We ran DFT-HSE06 on F on O's site in amorphous InGaZnO4 of low density (5.24 g/cm³) (at an O site originally bonded to Ga at 1.80 Å, Ga at 1.87 Å, Zn at 1.95 Å, Fermi level at the conduction band minimum, against ½F2 and ½O2) (remark: a learned potential made the glass; not checked against measurements; one site in one model; the ion has left its site, so it's more like an interstitial near a neutral vacancy) and found that its E_f (q = -1) is 0.32 eV.